Calculated properties

FeIr6Pt [P4/mmm], neutral Fe vacancy, 32-atom cell, from the pure elements | r2SCAN+rVV10 | formation energy 2.74 eV
NbAgIn₂ [P4/mmm], neutral V_In, supercell size: 32 atoms, reference: pure elements | r2SCAN+D3(BJ) | formation energy 1.74 eV
ZnAl₂SeTe₃ [P1], neutral V_Zn, supercell size: 35 atoms, reference: pure elements | optB88-vdW (remark: doubtful: it includes the strain energy of another functional's geometry) | formation energy 1.93 eV
Mg₂MnSe₃ [Cm], neutral V_Mg, supercell size: 30 atoms, reference: pure elements | PET-OMat-S (machine-learned potential) (remark: not the ground state) | formation energy 3.73 eV